Calculated properties

Task: estimate the RPBE//rev-vdW-DF2 result for cyclo[CH(SiCl3)CHCHCHCH]_ads → Cp_ads + SiCl3_ads on the Si-terminated (011) facet of RhSi (MnP prototype, cell axes b < a < c) (remark: not checked against measurements).
Answer: ΔE of reaction with adsorbates at infinite separation 0.12 eV

Q: What does PBE0-D3(BJ) on r2SCAN+rVV10 geometries give for the reaction Si-O + HBr → Si-Br + H-O of one molecule with one Si-O bond in organosilicate glass (SiCOH) with 25% of its bridges as Si-CH2-Si (Si32C16O48H32 model) (arithmetic mean across 3 typical bonds) (remark: the same calculation in r2SCAN+rVV10 missed its lab check on reaction energies; the glass is a bond-switching model; at some sites the attacked bond doesn't fully break)?
A: The ΔEr with respect to the isolated gas molecule and the empty glass host (exothermic if < 0) is 1.03 eV.

Q: What does rev-vdW-DF2 give for the reaction SiCl2CH3* → SiClCH3* + Cl* on Mo(110) (remark: not checked against measurements)?
A: The ΔE of reaction with adsorbates at infinite separation is -0.50 eV.

Task: estimate the optB88-vdW//rev-vdW-DF2 result for the reaction CpH* → (Cp)* + H* on Al-terminated γ-TiAl(110) (remark: not checked against measurements).
Answer: ΔE of reaction with adsorbates at infinite separation -0.59 eV

Task: estimate the rev-vdW-DF2//r2SCAN+rVV10 result for the reaction MoCl5 → MoCl4* + Cl* at a full inhibitor layer of aniline (bound by aniline + OH* → C6H6N* + H2O; 3.9 per nm²), less one molecule per cell, on a-Ta2O5 (4.7 OH/nm²) (in-plane cell area 1.27 nm²) (remark: not checked against measurements; a product has no bond to the surface, and might desorb; one patch of a glass that a learned potential made; the slab has a lower form).
Answer: energy change of reaction from isolated reactants to adsorbed products -0.72 eV

Task: estimate the RPBE//r2SCAN+rVV10 result for the reaction O-H* + SnI4 → O-SnI3* + HI (first ligand exchange) on hydroxylated rutile SnO2(110), with 4.7 terminal OH and 4.7 bridging OH per nm² (1.29 nm² cell) (remark: not checked against measurements; other bonds change too; sensitive to the slab's thickness).
Answer: energy change on going from the separated reactants to the separated products 1.32 eV and reaction energy to the adsorbed product state, referenced to the separated reactants, before desorption 1.80 eV

Task: estimate the optB88-vdW//r2SCAN+rVV10 result for the reaction O-H* + Ru(EtCp)(NC4H4) → O-Ru(EtCp)* + pyrrole (Ru(EtCp)(NC4H4) = (ethylcyclopentadienyl)(pyrrolyl)ruthenium) at a full inhibitor layer of acetic acid (bound by AcOH + OH* → C2H3O2* + H2O; 3.4 per nm²) on amorphous SiO2 with 4.1 OH per nm² (1.45 nm² cell) (remark: not checked against measurements; one patch of a glass that a learned potential made; the slab has a lower form).
Answer: energy change of reaction from isolated reactants to adsorbed products 0.18 eV

Q: What does rev-vdW-DF2//r2SCAN+rVV10 give for the reaction O-H* + MoO2Cl2 → O-MoO2Cl* + HCl at a full inhibitor layer of butanoic acid (bound by nPrCOOH + OH* → C4H7O2* + H2O; 4.5 per nm²) on amorphous Al2O3 with 7.2 OH per nm² (1.11 nm² cell) (remark: not checked against measurements; one patch of a glass that a learned potential made; the slab has a lower form)?
A: The ΔEr for non-interacting reactants going to non-interacting products is 1.49 eV.

Task: estimate the RPBE//rev-vdW-DF2 result for loss of one Br atom from adsorbed SiH2Br to the surface, forming SiH2* and Br*, on Si-terminated TiSi2 (C54) (111) (remark: not checked against measurements).
Answer: ΔE of reaction with adsorbates at infinite separation -0.03 eV

Task: estimate the RPBE//rev-vdW-DF2 result for the reaction SiH2SiH2* → 2 SiH2* on Si-terminated TiSi(210) (axes b < c < a) (remark: not checked against measurements).
Answer: ΔE of reaction with adsorbates at infinite separation 0.41 eV

Q: What does RPBE//rev-vdW-DF2 give for the reaction of adsorbed CoCl with adsorbed H to give adsorbed Co and adsorbed HCl on the Co/Si-terminated (100) surface of CoSi (remark: this method puts whole depositions too far uphill)?
A: The ΔE of reaction with adsorbates at infinite separation is 1.62 eV.

Q: What does optB88-vdW//rev-vdW-DF2 give for the reaction CNH2* → NH2* + C* on Al/Co-terminated CoAl(110) (remark: not checked against measurements)?
A: The ΔE of reaction with adsorbates at infinite separation is 0.36 eV.

Task: estimate the ωB97M-V//r2SCAN+rVV10 result for the reaction O-H* + butanal → O-(butanal·H)* on hydroxylated monoclinic ZrO2(-111), with 4.5 bridging OH per nm² (1.33 nm² cell) (remark: not checked against measurements).
Answer: energy change of reaction from isolated reactants to adsorbed products -0.61 eV

Q: What does RPBE//rev-vdW-DF2 give for the reaction CH3C(CH2)C(CH3)CH3* → dmbd* + H* on Ru/Si-terminated CsCl-type RuSi(110) (dmbd: 2,3-dimethylbutadiene) (remark: not checked against measurements)?
A: The ΔE of reaction with adsorbates at infinite separation is 0.11 eV.

Task: estimate the HSE06-D3(BJ)//r2SCAN+rVV10 result for the ligand transfer F* + Si(CH3)3(NMe2) → NMe2* + SiF(CH3)3, which hands NMe2 to a top In atom (originally bonded to 3 O and 3 F) on fluorinated bixbyite In2O3(111), F areal density 3.4 × 10¹⁴ cm⁻² (1.78 nm² slab cell) (remark: not checked against measurements; the product has a lower form).
Answer: energy change of reaction, separated reactants to products after desorption 0.05 eV

Task: estimate the rev-vdW-DF2 result for the reaction Mo((CH3)3CN)N* → MoN* + (CH3)3CN* on Mo/N-terminated β-Mo2N(001) (remark: this method puts whole depositions too far uphill; the program warned about an electronic state).
Answer: ΔE of reaction with adsorbates at infinite separation 0.44 eV

Q: What does RPBE//rev-vdW-DF2 give for the reaction CHCCC* → CHC* + C2* on Al-terminated Al3Ta(110) (remark: not checked against measurements)?
A: The ΔE of reaction with adsorbates at infinite separation is 0.46 eV.

Q: What does r2SCAN+rVV10 give for the reaction HfCp(NMe2)3 → C11H22HfN3* + H* (by C-H scission; HfCp(NMe2)3 = (cyclopentadienyl)tris(dimethylamido)hafnium) at a full inhibitor layer of iodoethane (bound by EtI → C2H4* + I* + ½ H2; 2.7 per nm²) on bare W(110) (1.48 nm² cell) (remark: not checked against measurements; a product has no bond to the surface, and might desorb; the inhibitors move aside, over an unknown barrier)?
A: The energy change of reaction from isolated reactants to adsorbed products is -0.35 eV.

Task: estimate the RPBE//rev-vdW-DF2 result for the loss of one H atom from adsorbed CH2C(C)OH to the Cu(111) surface, leaving CHC(C)OH* and H* (remark: not checked against measurements).
Answer: ΔE of reaction with adsorbates at infinite separation 1.06 eV

Q: What does r2SCAN on r2SCAN+rVV10 geometries give for the reaction Si-C + H2O → Si-OH + H-C of one molecule with one Si-C bond in amorphous SiBCN with 8% H (modelled as Si28B24N54C8H10) (at one 1.9 Å bond picked as typical, with the attacked Si bonded to 2 N and 2 C, and the leaving C to 2 B and 2 Si at angles of 95°, 115° and 130° to the bond) (remark: the same calculation in r2SCAN+rVV10 missed its lab check on reaction energies; the glass is a bond-switching model; other bonds change too; this glass's gap and easiest reactions may be those of defects; the attacked bond doesn't fully break)?
A: The ΔEr with respect to the isolated gas molecule and the empty glass host (exothermic if < 0) is 1.86 eV.

Task: estimate the r2SCAN+rVV10//rev-vdW-DF2 result for the reaction CH3NH2* → CH2NH2* + H* on Si-terminated TaSi2(10-12) (remark: not checked against measurements).
Answer: ΔE of reaction with adsorbates at infinite separation -0.42 eV

Task: estimate the optB88-vdW//rev-vdW-DF2 result for the reaction AlI* → Al* + I* on Al/Ni-terminated NiAl(110) precovered with 10.7 O per nm² (slab cell with a surface area of 0.94 nm²) (remark: this method puts whole depositions too far uphill; the surface itself rearranges).
Answer: ΔE of reaction with adsorbates at infinite separation 1.19 eV

Q: What does RPBE//rev-vdW-DF2 give for the loss of one Cl atom from adsorbed SiCl(CH3)2 to the Ru(0001) surface, leaving Si(CH3)2* and Cl* (remark: not checked against measurements)?
A: The ΔE of reaction with adsorbates at infinite separation is -0.47 eV.

Task: estimate the RPBE//rev-vdW-DF2 result for the reaction CH3NCH2CHN(CH3)CH3* → CH3NCH2CHN(CH2)CH3* + H* on Ni/Si-terminated NiSi(111) (remark: not checked against measurements).
Answer: ΔE of reaction with adsorbates at infinite separation -0.20 eV